Simulation summary

crystal  symmetry  case  method  remark  result
Cu(111) with an adatom  -  reaction Cu* + Hhfac(g) → Cu(hfac)* + 0.5 H2(g) at the added Cu atom (originally bonded to 3 Cu), 1.37 nm² cell  r2SCAN+rVV10  not checked against measurements  ligand uptake energy (negative = exothermic) -1.37 eV
amorphous InGaZnO_x (In/Ga/Zn molar ratio 10/1/1)  -  O atom (bonded to 3 In; 3.04 Å from the defect) at an O vacancy holding two H (charge +2; as one H on metal and a hydroxyl; the missing O was bonded to 3 In and 1 Zn; nearest metals In at 1.9 Å, In at 2.3 Å, Zn at 2.6 Å, In at 2.8 Å and In at 3.4 Å)  DFT-r2SCAN  such values missed their lab check; a learned potential made the glass  ¹⁷O quadrupole coupling C_Q (eQV_zz/h) 3.76 MHz; electric field gradient asymmetry parameter 0.56
layer of atomic O on the Rh(111) surface  -  10.6 O atoms per nm²  rev-vdW-DF2  this method missed its lab check on pure metals  mean adsorption energy per O atom (O taken from gaseous H2O minus H2, negative if exothermic) 0.65 eV
Hf0.5Zr0.5O2, tetragonal, S.G. P42/nmc  -  epitaxially strained to the (011) plane of the polar phase at 0% biaxial strain, in its own lowest-energy orientation, single Hf16Zr16O64 SQS  DFT-PBEsol  the same calculation in r2SCAN+rVV10 missed its lab check; functionals disagree widely  average clamped static dielectric constant 74.9; clamped out-of-plane static dielectric constant with the c axis lying in the film plane 108.9; ε_min^S (static, smallest principal value) 18.5; intermediate principal component of the static permittivity tensor (clamped) 97.2; highest principal static relative permittivity at constant strain 108.9
V_Se+V_Se pair on adjacent sites of one surface sublayer in unsupported monolayer 1T-ZrSe2  -  -  dielectric-dependent range-separated hybrid r2SCAN  a shallow level, mostly set by the cell's size; depends on the cell's size; such values missed their lab check  transition level ε(+/0) measured from the VBM 1.35 eV; transition level ε(+/0) measured down from the CBM 0.47 eV; ε(+1/0) vs. vacuum -5.14 eV
gas-phase dissociation CuCl(C2Me2) → Cu(C2Me2) + Cl  -  C2Me2: 2-butyne  B2GP-PLYP-D3(BJ)//ωB97X-D3(BJ)  not checked against measurements  bond dissociation energy at 0 K 5.09 eV
Si substituting for Al at the coincidence interface of RuAl(110) with Si-terminated 3C-SiC(111)  -  1 solute per 1.64 nm², 13:20 surface unit cell match, twist angle 16.1°, SiC strain 0.8% and -1.3%  RPBE  not checked against measurements; an idealized interface, with no sites tried inside the SiC  solute segregation energy to the energetically preferred site from a substitutional site in bulk RuAl (negative if bound) -0.17 eV
Al(111) slab, initially bare, with H surface coverage of 14.5 atoms per square nanometre  -  reaction 1/2 H2(g) → H(surface), 0.83 nm² slab cell  rev-vdW-DF2//r2SCAN+rVV10  r2SCAN+rVV10 missed its lab check; a rebuilt layer, which a real surface needn't reach  average ΔE of reaction over the coverage range from zero to the present coverage 0.07 eV; average reaction energy from 10.9 per nm² to this coverage 0.01 eV
NaCl-type AlN with In substituting 50% of the cations  -  fully relaxed, single Al24In24N48 SQS  HSE06 on r2SCAN+rVV10 geometries  this method missed its lab check  calculated VBM–CBM gap (counting any defect levels) 2.78 eV
gas-phase ion-pair formation e⁻ + SiMe(OEt)3 → Si(OEt)3⁺ + CH3⁻ + e⁻  -  -  PBE0-D3(BJ)//ωB97X-D3(BJ)  not checked against measurements  thermochemical onset at 0 K 9.94 eV
N_O in amorphous In-Ga-Zn-O (In:Ga:Zn = 3:1:1)  -  average over sites  DD-PBE0  a learned potential made the glass; not checked against measurements, and a related check on crystals missed; a single hole may be bound too weakly  effective U of the defect -0.04 eV
BaTiO3 (BTO)  P4mm  tetragonal perovskite structure, in shear on (001) along [010], other stresses relaxed  DFT-PBEsol  not checked against measurements; in r2SCAN the structure is unstable, or nearly so, even before it's strained; earlier instabilities weren't tested  engineering shear strain at peak shear stress 14 %
a-Al2O3 (7.2 OH/nm²)  -  inhibitor layer of butyltrihydroxysilane (bound by Si(nBu)(OH)3 + OH* → SiC4H11O3* + H2O), in-plane cell area 1.11 nm²  r2SCAN+rVV10  this method missed its lab check on layers' densities and losses; one patch of a glass that a learned potential made; sensitive to the site; the slab has a lower form  full-layer coverage, until sites run out or further molecules gain over 1.2 eV less than the first 3.6 molecules per nm²
AlN in the flat-layer P6_3/mmc-type hexagonal structure (planarity imposed), 33.3% of cation sites occupied by Sc  -  lattice-matched in plane to wurtzite (0001), biaxially strained by -1%, one SQS supercell (Al32Sc16N48)  r2SCAN+rVV10  not checked against measurements  a 3.229 Å; unit-cell dimension along the c axis 4.530 Å
a-InGaZnO4 (6.9 OH/nm²)  -  reaction O-H* + InCl3 → O-InCl2* + HCl (first ligand exchange), A_cell = 1.16 nm²  rev-vdW-DF2//r2SCAN+rVV10  r2SCAN+rVV10 missed its lab check on barriers; a lower path may exist; one patch of a glass that a learned potential made  barrier height ΔE‡ referenced to the adsorbed reactant state 1.17 eV; ΔE‡ relative to separated reactants -0.73 eV; transition-state energy relative to the adsorbed products 0.06 eV; overall barrier Eb (biggest climb from any state to a downstream state, up to and including desorption) 1.43 eV
wurtzite Al0.67Sc0.33N with B on 8.33% of the cation sites  -  stress-free, one quasi-random Al28Sc16B4N48 cell, uniform polarization reversal through the layered hexagonal structure  DFT-r2SCAN  -  switched charge density along c divided by two (Ps) 100.2 μC/cm2
α-quartz silica  P3221  carbon-hydrogen pair (C_O–H_i), charge +1, atom: C with 1 H at 1.09 Å and 2 Si at 1.87 Å, part of the defect  DFT-r2SCAN  -  ground-state q_Bader(C) -1.07 e
gas-phase reaction SiCl(CH3)3 + cyclo[OSiH2OSiH2OSiH2OSiH2] → Si(CH3)3(OSiH2OSiH2OSiH2OSiH2Cl)  -  second reactant: a molecular model of a siloxane ring of four Si; surface modeled: silica  PBE0-D3(BJ)//ωB97X-D3(BJ)  not checked against measurements  activation enthalpy at 298 K relative to the separated reactants on the singlet surface 133.9 kJ/mol
perovskite CaTiO3:Ge (1 Ge_Ti per 8 f.u.)  -  unstressed P-1 cell, pseudocubic setting a ≤ b ≤ c, monodomain, constant strain, 0 K  DFT-PBEsol  the same calculation in r2SCAN+rVV10 missed its lab check; functionals disagree over twofold along one direction; r2SCAN+rVV10 overestimates undoped CaTiO3's permittivity  smallest principal component of the static permittivity tensor 201; intermediate principal static relative permittivity 294; static dielectric constant εs (largest principal component) 384
wurtzite ZnO  P63mc  N on O's site next to interstitial H, in its lowest form at each charge  DD-r2SCAN  not checked against measurements  transition level ε(+/0) measured from the VBM 0.76 eV; shift per unit pressure of the (+1/0) defect level measured from the valence band edge, ET − EV -37 meV/GPa; linear pressure coefficient of E_CBM − ε(+1/0) 53 meV/GPa
unsupported 8-cation-layer (011) slab cleaved from ferroelectric o-HfO2 (Pca21)  -  polar axis ∥ c, double-sided NH3 adsorption at 3 per 37 Å² per face  one-shot HSE06 on r2SCAN+rVV10 orbitals and geometries  not checked against measurements; includes the effect of the field from its faces' net charge  slab energy in excess of the bulk crystal and free NH3 at 0 K, divided by the total area of both surfaces 0.587 J m-2; formation energy relative to monoclinic P21/c bulk and gas-phase NH3 at 0 K 242.0 meV per cation
Si2N2O glass  -  one N2 molecule, most stable site in a single supercell, center 2.62 Å from the nearest unperturbed host atom, shortest guest–host distance d(N–N) = 2.71 Å  rev-vdW-DF2 on r2SCAN+rVV10 geometries  not checked against measurements; a learned potential made the glass; for the intact gas, which may also react with the glass  E(host + dissolved gas) − E(host) − E(free gas) 0.34 eV
polar orthorhombic HfO2 (space group Pca2_1) with 6.25% of the cations replaced by La and 3.12% by W  -  fully relaxed, single Hf29La2WO64 SQS  r2SCAN+rVV10  -  Q_Bader(La), mean 2.15 e; Q_Bader(Hf), mean 2.73 e; Q_Bader(W), mean 3.13 e; Q_Bader(O), mean -1.35 e
diamond cubic silicon  Fd-3m  scandium interstitial (Sc_i), minimum-energy configuration at every charge state  DFT-HSE06  -  relaxation volume in charge state +3 with the Fermi level at the valence band maximum 17.9 Å3; relaxation volume at charge +3, Fermi level at the bottom of the conduction band 9.4 Å3; ∂E^f/∂ε_biax, (001) plane, tensile ε > 0, q = +3, EF = VBM -138 meV/%; slope of defect formation energy vs. tensile strain, uniaxial stress along [110], charge +3, Fermi level at the valence band edge -65 meV/%
a free-standing (-101) film of 8 cation layers cut from monoclinic (P21/c) ZrO2  -  with 3 NH3 taken up on each face per 35 Å² cell  r2SCAN+rVV10  not checked against measurements; some molecules are loosely bound and turn easily; sensitive to the arrangement of H  average cation Bader charge in cation layer 7 (counted from the surface with the higher vacuum level) 2.68 e; average cation Bader charge in cation layer 8 (counted from the surface with the higher vacuum level) 2.63 e
amorphous In-Ga-Zn oxide (In:Ga:Zn = 3:1:2)  -  O atom (bonded to 2 In and 1 Ga; to 3 In without the defect; 2.73 Å from the defect) at an O vacancy holding one H (charge -1; as H on metal; the missing O was bonded to 3 In; nearest metals In at 1.5 Å, In at 2.2 Å, Ga at 2.5 Å, In at 2.7 Å and In at 3.5 Å)  HSE06 on r2SCAN geometries  such values missed their lab check; a learned potential made the glass; it may ionize in a larger cell; metals trap two of the electrons, and in HSE06 such forms are almost never as stable as charge +1; includes a lasting rearrangement of the glass  ¹⁷O quadrupole coupling C_Q (eQV_zz/h) 4.32 MHz
the reaction Al(N(CH3)2)Br2* → AlBr2* + N(CH3)2* on Al-terminated Al3Ta(110)  -  -  harmonic transition-state theory on optB88-vdW//rev-vdW-DF2  the same calculation in rev-vdW-DF2 missed its lab check on barriers  log10 of the forward rate constant in s⁻¹ at 200 °C 1.9; log10 of the forward rate constant in s⁻¹ at 300 °C 3.9; log10 of the forward rate constant in s⁻¹ at 400 °C 5.3; 300 °C reverse rate constant per site at unit coverages, log10(k/s⁻¹) 8.7; log10 of the reactive sticking probability at 300 °C 0.0
HI* + O* → OH* + I* step on the Al-terminated (110) facet of Al3Ti  -  -  RPBE//rev-vdW-DF2  -  transition-state energy relative to the separately adsorbed reactants 0.02 eV
the reaction SiF2N(CH3)2* → N(CH3)2* + SiF2* on Si-terminated tetragonal WSi2(112)  -  -  rev-vdW-DF2  this method missed its lab check  activation energy from the adsorbed reactant 0.67 eV
interstitially incorporated Ru in amorphous LaAlO3  -  charge state 0, averaged over cells  DD-PBE0 on r2SCAN geometries  not checked against measurements; a learned potential made the glass  ΔE‡ for 10 Å migration from the lowest-energy site 2.32 eV
amorphous InGaZnO_x (In/Ga/Zn molar ratio 1/3/6)  -  Zn atom (bonded to 4 O; 3.64 Å from the defect) at interstitial H (charge -1; as a hydroxyl; nearest metals Ga at 2.3 Å, Zn at 2.4 Å, Zn at 2.7 Å, Zn at 2.8 Å and In at 3.0 Å)  HSE06 on r2SCAN geometries  such values missed their lab check; a learned potential made the glass; metals trap two of the electrons, and in HSE06 such forms are almost never as stable as charge +1  ⁶⁷Zn quadrupole coupling C_Q (eQV_zz/h) 21.6 MHz
CHCHNH2 adsorbed on Si-terminated NiSi2(111)  -  -  RPBE//rev-vdW-DF2  the same calculation in rev-vdW-DF2 missed its lab check  ΔEf (vs. CH4(g), NH3(g), H2(g)) 2.91 eV